Calculated properties

Calculations on the monoclinic InAl2P2As(010) surface (Cm) (6.0 Å thick film) with HSE06 yield an electron affinity of 4.7 eV.
With PBEsol+D3(BJ), we obtain for a 2D sheet of 2H-tin(IV) sulfide (P-3m1) (2 monolayers) an electron affinity of 5.2 eV. When SnS2 (P-3m1) is measured, the electron affinity is 4.16 eV (single crystal, 300 K, slight surface contamination, possible band bending, XPS and IPES).
With HSE06, we obtain for the (010) surface of Rb2Cu2ZrS4 (C2/m) (7.6 Å film) an electron affinity of 2.3 eV.
With r2SCAN+D3(BJ), we obtain for a 2D sheet of orthorhombic BiSF (Pnma) (2 monolayers) an electron affinity of 3.9 eV.
Calculations on the orthorhombic SrCa2Te3(010) surface (Immm) (16.1 Å thick film) with r2SCAN yield an electron affinity of 2.6 eV.
Calculations on Se-site Bi (Bi_Se) in a sheet of Ga2SeS (site fraction 1/8) with r2SCAN+D4 (remark: doubtful) yield an electron affinity of 5.5 eV.
With LDA, we obtain for the (100) surface of Al2S3 (C2/m) (14.9 Å film) an electron affinity of 4.7 eV.
With rVV10, we obtain for a sheet of Hf2PtSe4Te2 (Cm) (1 layer) (remark: doubtful) an electron affinity of 4.7 eV.
With vdW-DF, we obtain for a film with its surfaces parallel to the (100) planes of K2MgGeSe4 (thickness: approx. 12 Å, indexing: ordered cell, substitution: S for outermost Se) an electron affinity of 3.1 eV.
With r2SCAN+rVV10, we obtain for a 2D sheet of monoclinic Ge2SnF8 (C2/m) (3 monolayers) an electron affinity of 3.4 eV.
Calculations on the (11-20) surface of CuGePSe (R3m) (9.6 Å film) with HSE06 yield an electron affinity of 4.7 eV.
With N12, we obtain for Se-site S (S_Se) in a sheet of TeSe2 (site fraction 1/24) an electron affinity of 3.5 eV.
Calculations on the tetragonal Sr2Ca2SbBiO(100) surface (I4mm) (4.8 Å thick film) with LDA yield an electron affinity of 1.8 eV.
Calculations on the (110) surface of ScTaCo2Bi2 (Pmn21) (7.7 Å film) with SG4 yield an electron affinity of 3.6 eV.
With HISS+SOC, we obtain for the (110) surface of RuOsTe4 (P2/m) (9.6 Å film) an electron affinity of 3.9 eV.
With HSE06, we obtain for a 2D sheet of Bi2Se2Te (remark: doubtful) an electron affinity of 4.4 eV.
With HSE06, we obtain for the tetragonal InGaBi2(110) surface (I-42d) (4.6 Å thick film) an electron affinity of 3.6 eV.
Calculations on the tetragonal Sr4CaO5(110) surface (I4/m) (22.6 Å thick film) with r2SCAN+D4 yield an electron affinity of 0.8 eV.
With HSE12s, we obtain for the (101) surface of tetragonal LaNbO4 (lanthanum niobate) (I41/a) (14.6 Å thick film) an electron affinity of 0.9 eV.
With HSE06, we obtain for the orthorhombic Pb2SnSSe2(100) surface (Imm2) (4.2 Å thick film) an electron affinity of 3.1 eV.
With r2SCAN, we obtain for a (110) film of BeGeN2 (about 7 Å thick (on the ordered crystal's own axes)) an electron affinity of 3.9 eV.
With HSE06+D3, we obtain for a 2D sheet of triclinic ZnAs2F12 (P-1) (number of layers: 1) an electron affinity of 5.6 eV.
With rev-vdW-DF2, we obtain for the tetragonal Sn2GeSi(110) surface (I-42d) (slab thickness 4.3 Å, H-passivated) an electron affinity of 3.3 eV.
With PBEsol, we obtain for the layered perovskite NaLaTiO4(100) surface (7.5 Å thick film) an electron affinity of 2.0 eV.
With r2SCAN, we obtain for the (100) surface of SrBe2N2 (I4/mcm) (8.4 Å film) an electron affinity of 2.6 eV.
With PBEsol, we obtain for the (100) surface of In3P2As (Pmn21) (8.4 Å film) an electron affinity of 4.0 eV.
With PBEsol, we obtain for the (10-10) surface of rhombohedral ZnCN2 (zinc cyanamide) (R-3m) (9.3 Å thick film) an electron affinity of 4.2 eV.
Calculations on the rhombohedral YScCS(11-20) surface (R3m) (7.1 Å thick film) with EV93 yield an electron affinity of 2.2 eV.
Calculations on the (100) surface of Na2UO4 (Pbam) (5.7 Å film) with PBEsol yield an electron affinity of 3.3 eV.
With MGGAC, we obtain for the tetragonal KInTe2(100) surface (I4/mcm) (12.8 Å thick film) an electron affinity of 3.8 eV.
Calculations on a 2D sheet of orthorhombic InSbSe3 (Cmc21) (2 monolayers) with SCAN yield an electron affinity of 4.7 eV.
With rVV10, we obtain for a sheet of In2Te3 (P1) (1 layer) an electron affinity of 4.5 eV.